Calculated properties

Zn4InGaO7 (P6_3/mmc), +3% uniaxial strain along [1-100], other dimensions held | DFT (r2SCAN) | lowest zone-centre optic mode frequency (negative when imaginary) 27.40 cm-1 | ⟨ε_∞⟩ 4.220 | zero-frequency electronic refractive index (directional average) 2.054
LuScIn2N4 (R-3m) | DFT (PBEsol) | θ_D from elastic constants 499.6 K